Within TASK, H interstitial close to the Ge(001)/HfO2 interface (5.3 Å from interface 2 into the Ge, lower (001) Ge face in contact with HfO2, 2×Ge bonds for Q = +1, 1×Ge bonds for Q = -1) (remark: one site in one model; shallow levels aren't counted; its depth differs with its charge) is found to have a ground-state charge state in the p-type limit (EF at the Ge VBM) of 1 e and a stable charge state with the Fermi level at the conduction band minimum of Ge of -1 e.